Computed values

gas-phase ligand exchange ZnCl2 + Al(N(CH3)2)3 → Zn(N(CH3)2)Cl + Al(N(CH3)2)2Cl; collision-limit rate theory on ωB97M-V//ωB97X-D3(BJ) (remark: not checked against measurements; no saddle was found, and the real rate may be far lower; the pair may be trapped as a complex); log10 of the upper-bound bimolecular rate constant in cm³/(molecule·s) at 100 °C (high-pressure limit): -12.3; log10 of the upper-bound bimolecular rate constant in cm³/(molecule·s) at 200 °C (high-pressure limit): -11.2; log10 of the upper-bound bimolecular rate constant in cm³/(molecule·s) at 300 °C (high-pressure limit): -10.6; log10 of the upper-bound bimolecular rate constant in cm³/(molecule·s) at 400 °C (high-pressure limit): -10.2
gas-phase reaction NiCl<sub>2</sub> + CH<sub>3</sub>CH(CH<sub>3</sub>)OH → Ni(CH<sub>3</sub>CH(CH<sub>3</sub>)O)Cl + HCl; collision-limit rate theory on r2SCAN-D4//ωB97X-D3(BJ) (remark: the same calculation in ωB97M-V missed its lab check on rates; no saddle was found, and the real rate may be far lower); log10 of the upper-bound bimolecular rate constant in cm³/(molecule·s) at 100 °C (high-pressure limit): -15.2; log10 of the upper-bound bimolecular rate constant in cm³/(molecule·s) at 200 °C (high-pressure limit): -14.0; log10 of the upper-bound bimolecular rate constant in cm³/(molecule·s) at 300 °C (high-pressure limit): -13.2; log10 of the upper-bound bimolecular rate constant in cm³/(molecule·s) at 400 °C (high-pressure limit): -12.6